Calculated properties

Sb$_4$Sn$_5$Te [Immm]
functional: r²SCAN+rVV10
reflectance at a wavelength of 450 nm: 82 %
reflectance at a wavelength of 550 nm: 79 %
reflectance at a wavelength of 633 nm: 77 %
reflectance at a wavelength of 650 nm: 77 %

MgHfPd [P4/nmm]
functional: DFT-r2SCAN
formation energy per atom: -0.54 eV per atom

CGeSbY$_4$ [Cmcm]
functional: DFT-r2SCAN
perceptual lightness L*: 70
CIE a*: -2
colour coordinate b*: 2
chroma in the CIE L*a*b* colour space: 3

Tl2NpBr6 [P-31m]
functional: r²SCAN+rVV10
mean Bader basin volume V$_{Bader}$ of Tl: 33.2 Å^3
mean Bader basin volume V$_{Bader}$ of Np: 19.6 Å^3
mean Bader basin volume V$_{Bader}$ of Br: 39.9 Å^3

BaYPuO6 [P-31c]
functional: DFT-r2SCAN
valence-band hole effective mass within the ab plane: 6.6 m0
m$_h$* (∥ c): 2.3 m0

NpO$_{12}$Rb$_4$U$_3$ [Im$\bar{3}$m]
functional: r²SCAN+U
magnetization M: 0.00 μ_B/atom

LaRhCu [P-6m2]
functional: DFT-r2SCAN
cell volume per atom: 21.0 Å^3/atom

AuCuMgY [F$\bar{4}$3m]
functional: DFT-r2SCAN
mean Bader basin volume V$_{Bader}$ of Y: 15.0 Å^3
mean Bader basin volume V$_{Bader}$ of Mg: 6.6 Å^3
mean Bader basin volume V$_{Bader}$ of Cu: 23.3 Å^3
mean Bader basin volume V$_{Bader}$ of Au: 32.7 Å^3

LaMg$_2$Ni$_2$ [I4/mmm]
functional: DFT-r2SCAN
width of the hyperbolic frequency range: 0.00 eV
mean imaginary part of the interband dielectric function from 800 to 2500 nm: 39

PdPt$_4$Si$_3$Y$_2$ [P$\bar{4}$m2]
functional: DFT-r2SCAN
perceptual lightness L*: 74
CIE a*: 1
colour coordinate b*: 6
chroma in the CIE L*a*b* colour space: 6

C$_7$H$_{14}$CdN$_2$O$_{11}$P$_2$ [P$\bar{1}$]
functional: r²SCAN+rVV10
electron occupation of the 2p subshell per nitrogen atom: 3.4
N 2p-band center vs. VBM (occupied states): -5.88 eV
electron occupation of the 1s subshell per hydrogen atom: 0.5
H 1s-band center vs. VBM (occupied states): -7.07 eV
electron occupation of the 4d subshell per cadmium atom: 10
Cd 4d-band center vs. VBM (occupied states): -6.39 eV

Ba$_2$O$_7$SrZr$_2$ [I4/mmm]
functional: DFT-r2SCAN
m*$_{DOS}$ (electrons): 1.1 m0
effective density of states in the conduction band at 300 K: 3e+19 cm^-3
energy separation between the two lowest conduction bands: 0.13 eV
m$_h$*: 3.8 m0
effective hole mass for density of states calculations: 7.2 m0
300 K effective density of valence-band states N$_V$: 4.8e+20 cm^-3

Fe4OF7 [P21]
functional: r²SCAN+U
avg. Bader charge (Fe): 1.70 e
avg. Bader charge (O): -1.21 e
avg. Bader charge (F): -0.80 e

Ag$_2$CuF$_6$Hg [P2$_1$/c]
functional: r²SCAN+U
opposite-spin valence band edge below the VBM: 0.01 eV
conduction band edge splitting ΔE$_c$ between spin channels: 0.04 eV

AmI$_2$O$_8$ [P2$_1$/c]
functional: r²SCAN+rVV10
iodine electric field gradient (V$_{zz}$): -57.3 ×10²¹ V/m²
(V$_{xx}$ − V$_{yy}$)/V$_{zz}$ at the I site: 0.31
absolute value of the nuclear quadrupole coupling constant of iodine: 954 MHz
highest I NQR frequency: 281 MHz

sodium trihydrogen selenite (NaH$_3$Se$_2$O$_6$) [P2$_1$/c]
functional: DFT-r2SCAN
m*$_{DOS}$ (electrons): 2.8 m0
effective density of states in the conduction band at 300 K: 1.2e+20 cm^-3
energy separation between the two lowest conduction bands: 0.17 eV
m$_h$*: 5.1 m0
effective hole mass for density of states calculations: 9.7 m0
300 K effective density of valence-band states N$_V$: 7.6e+20 cm^-3

Na2ZnSn2S6 [Fdd2]
functional: r²SCAN+rVV10
absolute value of the nuclear quadrupole coupling constant of zinc: 2.20 MHz
highest Zn NQR frequency: 0.586 MHz
tin electric field gradient (V$_{zz}$): 8.09 ×10²¹ V/m²
(V$_{xx}$ − V$_{yy}$)/V$_{zz}$ at the Sn site: 0.75

CsF$_{12}$Sc$_3$Tl$_2$ [R$\bar{3}$m]
functional: DFT-r2SCAN
effective mass of electrons in the (001) plane: 7.0 m0

Co$_6$GaMn$_5$ [Cmmm]
functional: DFT-r2SCAN
magnetization M: 1.67 μ_B/atom

spinel Co$_2$CuSe$_4$
functional: DFT-HSE06
calculated band gap E$_g$: 0.00 eV

DyPt3B [P4mm]
functional: DFT-r2SCAN
density of states at the Fermi level with spin-orbit coupling: 0.15 per eV per atom

Br$_6$CaLaRb [P$\bar{3}$1c]
functional: r²SCAN+rVV10
avg. Bader charge (Rb): 0.87 e
avg. Bader charge (Ca): 1.56 e
avg. Bader charge (La): 2.03 e
avg. Bader charge (Br): -0.74 e

PtRhTiZn [F$\bar{4}$3m]
functional: DFT-r2SCAN
mean Bader basin volume V$_{Bader}$ of Ti: 8.9 Å^3
mean Bader basin volume V$_{Bader}$ of Rh: 17.4 Å^3
mean Bader basin volume V$_{Bader}$ of Pt: 20.2 Å^3
mean Bader basin volume V$_{Bader}$ of Zn: 10.9 Å^3

PdSn$_4$ [P4/nbm]
functional: DFT-r2SCAN
interband part of Im ε(ω) at a photon energy of 3 eV: 14
interband part of Im ε(ω) at a photon energy of 5 eV: 5.1

GdGe₂Pt [Immm, No. 71]
functional: DFT-r2SCAN
magnitude of the Gd spin magnetic moment with spin-orbit coupling: 7.06 μB

In$_5$Y$_4$ [P6$_3$/mcm]
functional: DFT-r2SCAN
calculated band gap E$_g$: 0.00 eV

Mg$_4$PtSi$_2$ [R$\bar{3}$m]
functional: DFT-r2SCAN
reflectance at a wavelength of 450 nm: 45 %
reflectance at a wavelength of 550 nm: 41 %
reflectance at a wavelength of 633 nm: 36 %
reflectance at a wavelength of 650 nm: 36 %

LaFe2PaO8 [I-4m2]
functional: r²SCAN+U
maximum spin moment within an atomic sphere: 3.78 μB

Cs$_2$O$_{12}$Ta$_3$U [R$\bar{3}$m]
functional: DFT-HSE06
calculated band gap E$_g$: 0.06 eV

CaLa$_3$Ni$_{14}$ [R3m]
functional: DFT-r2SCAN
ρ × λ (worst axis): 29.2 ×10⁻¹⁶ Ω m²
charge-current spin polarization P$_j$: 15 %

B$_3$Be$_3$F$_4$LiO$_9$Sr$_3$ [R3m]
functional: r²SCAN with spin–orbit coupling
valence-band spin splitting: 0.00 meV
spin splitting of the conduction band: 0.00 meV

CsLiPbBr4 [P21/m]
functional: r²SCAN+rVV10 shifted to the HSE06 gap
direct absorption onset at α = 1 μm⁻¹: 4.43 eV
calculated onset energy in excess of the band gap E$_g$: 0.05 eV
direct absorption onset at α = 10 μm⁻¹: 4.71 eV
optical absorption coefficient for vertical transitions at a wavelength of 589 nm: 0.00 per μm
maximum theoretical PV efficiency for a 0.5-micrometer-thick absorber (direct absorption only): 0.0 %